{"compound": "GaZn2Ag", "space_group": "P4/mmm", "system": "substitutional Co on the Zn site (Co_Zn), 1 in 16", "method": "HSE", "remark": "doubtful: the k-mesh, or the interpolation on it, may be too coarse", "average DOS within approximately ±0.4 eV of the Fermi level [states/eV per atom]": 0.221}
{"compound": "Bi4Au3Gd3", "space_group": "I-43d", "method": "GGA-PBEsol", "lattice parameter a [Å]": 10.06}
{"compound": "ordered GeS0.375Se0.625", "space_group": "P1", "system": "neutral Ge monovacancy (V_Ge) (site 1 of 6), 32-atom cell", "method": "HSE", "calculated maximum gap around the Fermi energy [eV]": 1.390, "calculated HOMO-LUMO gap [eV]": 0.000}
{"compound": "graţianite (Bi2MnS4)", "system": "neutral S antisite on the Mn site (S_Mn) (site 1 of 2), 28-atom cell, from the pure elements", "method": "r²SCAN", "remark": "not the ground state", "formation energy E_f [eV]": 3.89}
{"compound": "Ti2ZnSn", "space_group": "P4/mmm", "system": "Sb substituting for Sn, 1 in 8", "method": "HSE", "average DOS within approximately ±0.4 eV of the Fermi level [states/eV per atom]": 0.499}
{"compound": "CGe3", "space_group": "Pmmn", "method": "GFN1-xTB (tight binding)", "average DOS within approximately ±0.4 eV of the Fermi level [states/eV per atom]": 0.052, "Hill shear modulus [GPa]": 48.82, "isotropic Young's modulus in the Voigt–Reuss–Hill (VRH) scheme [GPa]": 125.5, "maximum zone-centre vibrational frequency of the computational cell [cm-1]": 529.9, "νH": 0.286, "theoretical Vickers hardness (Hv, empirical model) [GPa]": 7.372}
{"compound": "Al3Ga4CuLa2", "space_group": "C222", "system": "substitutional Sn on the Ga site (Sn_Ga) (site 2 of 3), 1 in 12", "method": "HSE", "average DOS within approximately ±0.4 eV of the Fermi level [states/eV per atom]": 0.266}
{"compound": "Ta3W3C2N4", "space_group": "P3m1", "method": "PET-OMAD-S (machine-learned potential)", "Hill shear modulus [GPa]": 208.8, "isotropic Young's modulus in the Voigt–Reuss–Hill (VRH) scheme [GPa]": 521.7, "elastic stiffness c11 [GPa]": 593.6, "elastic stiffness c12 [GPa]": 201.4, "elastic stiffness c13 [GPa]": 199.1, "elastic stiffness c33 [GPa]": 746.0}
{"compound": "CdCs2S2", "space_group": "Ibam", "system": "substitutional P on the S site (P_S), 1 in 12", "method": "HSE", "calculated maximum gap around the Fermi energy [eV]": 1.527, "calculated HOMO-LUMO gap [eV]": 1.527, "net magnetic moment of the simulation cell (spin only) [Bohr magnetons]": 1, "largest on-site spin moment [Bohr magnetons]": 0.548}
{"compound": "Pd5Cu2Sb", "space_group": "I4/mmm", "method": "r²SCAN", "lattice parameter a [Å]": 4.063, "c [Å]": 14.22, "theoretical density [g/cm3]": 11.05, "average nearest-neighbor distance ⟨dNN⟩ [Å]": 2.644, "separation of the closest pair of atoms [Å]": 2.591}
{"compound": "CuBa2O3", "space_group": "Immm", "system": "substitutional Ta on the Cu site (Ta_Cu), 1 in 5", "method": "r²SCAN", "average DOS within approximately ±0.4 eV of the Fermi level [states/eV per atom]": 0.144}
{"compound": "CdI2-type SiS2", "space_group": "P-3m1", "system": "W substituting for Si, 1 in 24", "method": "HSE", "calculated maximum gap around the Fermi energy [eV]": 1.325, "calculated HOMO-LUMO gap [eV]": 1.325, "net magnetic moment of the simulation cell (spin only) [Bohr magnetons]": 2, "largest on-site spin moment [Bohr magnetons]": 1.074}
{"compound": "Bi2Cs2O5", "space_group": "P1", "system": "substitutional N on the O site (N_O) (site 5 of 5), 20% N", "method": "WC", "remark": "doubtful", "net magnetic moment of the simulation cell (spin only) [Bohr magnetons]": 0.185, "largest on-site spin moment [Bohr magnetons]": 0.031}
{"compound": "CoIr2Mn", "space_group": "I-4m2", "method": "r²SCAN", "magnetization M [Bohr magnetons per atom]": 0.97}
{"compound": "AgAuLa2Mg4", "space_group": "Amm2", "system": "(1 1 0) surface plane, 4.0 Å film", "method": "PET-OMAD-S (machine-learned potential)", "surface energy γ [J/m^2]": 0.83}
{"compound": "enargite-type Cu3SbS4", "system": "substitutional Cd on the Sb site (Cd_Sb), 1 in 4", "method": "r²SCAN", "lattice parameter a [Å]": 7.529, "b-axis length [Å]": 6.524, "c [Å]": 6.278, "average nearest-neighbor distance at the 4-coordinate dopant site [Å]": 2.507, "relative change in volume per atom [%]": -0.407}
{"compound": "Cd2SeTe", "space_group": "Pmn21", "system": "(100) surface, 6.7 Å film", "method": "r²SCAN", "average nearest-neighbor distance ⟨dNN⟩ [Å]": 2.660, "slab thickness between the outermost nuclei [Å]": 5.040, "separation of the closest pair of atoms [Å]": 2.595}
{"compound": "Sn2As2Te5", "space_group": "P-3m1", "system": "substitutional P on the As site (P_As), 12.5% P", "method": "HSE", "calculated maximum gap around the Fermi energy [eV]": 0.254, "calculated HOMO-LUMO gap [eV]": 0.254}
{"compound": "VLi2GeO5", "space_group": "P4/nmm", "system": "substitutional Bi on the Ge site (Bi_Ge), 1 in 4", "method": "GGA-PBEsol", "net magnetic moment of the simulation cell (spin only) [Bohr magnetons]": 3, "largest on-site spin moment [Bohr magnetons]": 0.561}
{"compound": "TiBiAl2O6", "space_group": "R3", "system": "Zr substituting for Ti, 1 in 4", "method": "GGA-PBEsol", "average DOS within approximately ±0.4 eV of the Fermi level [states/eV per atom]": 0.311, "spin polarization P close to the Fermi level [%]": 85.63, "net magnetic moment of the simulation cell (spin only) [Bohr magnetons]": 3.97, "largest on-site spin moment [Bohr magnetons]": 0.873}
{"compound": "SrBa5SO5", "space_group": "Cm", "method": "r²SCAN", "electron effective mass m* [m0]": 0.55}
{"compound": "Rh2Si", "space_group": "Pnma", "system": "(100) surface, 10.7 Å film", "method": "SCAN+rVV10", "vacuum work function [eV]": 4.52}
{"compound": "Na2BSO4F3", "space_group": "P-1", "system": "Pb substituting for Na (next to 3 F and 3 O), 1 in 8", "method": "HSE", "calculated maximum gap around the Fermi energy [eV]": 4.124, "calculated HOMO-LUMO gap [eV]": 1.886, "net magnetic moment of the simulation cell (spin only) [Bohr magnetons]": 1, "largest on-site spin moment [Bohr magnetons]": 0.264}
{"compound": "Zn5SSe3Te", "space_group": "R3m", "method": "GGA-PBEsol", "min. optical phonon freq. at Γ (imag. as negative) [cm-1]": 33.44}
{"compound": "Al3Ga2As4Sb", "space_group": "Imm2", "system": "(0 1 0) surface plane, 6.1 Å film", "method": "HSE", "average nearest-neighbor distance ⟨dNN⟩ [Å]": 2.473, "slab thickness between the outermost nuclei [Å]": 4.873, "separation of the closest pair of atoms [Å]": 2.438}
{"compound": "YScAgZn", "space_group": "F-43m", "system": "(110) surface, 4.9 Å film", "method": "GGA-PBEsol", "surface energy γ [J/m^2]": 1.17}
{"compound": "MnAuZn2", "space_group": "I-4m2", "method": "r²SCAN", "average DOS within approximately ±0.2 eV of the Fermi level [states/eV per atom]": 0.349, "mean carrier speed at the Fermi energy [10⁵ m/s]": 7.929, "spin polarization P close to the Fermi level [%]": -25.19, "largest on-site spin moment [Bohr magnetons]": 4.071}
{"compound": "Mg4LaCu", "space_group": "P-62m", "system": "Ca substituting for Mg (next to 2 Cu, 2 La and 8 Mg), 1 in 24", "method": "HSE", "average DOS within approximately ±0.4 eV of the Fermi level [states/eV per atom]": 0.497}
{"compound": "Al2VTi3C2", "space_group": "P-3m1", "system": "substitutional P on the C site (P_C) (site 3 of 3), 8.33% P", "method": "PBEsol+DMFT", "largest lasting magnetic moment of any d shell in the paramagnetic regime [Bohr magnetons]": 0.191, "largest equal-time local magnetic moment of any d shell [Bohr magnetons]": 1.805}
{"compound": "MoWTa2S8", "space_group": "P3m1", "method": "r2SCAN+D3(BJ)", "remark": "doubtful: the cell's symmetry or starting geometry may have kept it from a lower structure", "average DOS within approximately ±0.4 eV of the Fermi level [states/eV per atom]": 0.318}
{"compound": "SnPdZr", "space_group": "Pnma", "system": "(0 1 0) surface plane, 9.0 Å film", "method": "HSE", "vacuum work function [eV]": 4.36}
{"compound": "CoCu7", "space_group": "P21/m", "method": "MACE-MPA-0 (machine-learned potential)", "min. optical phonon freq. at Γ (imag. as negative) [cm-1]": 40.91}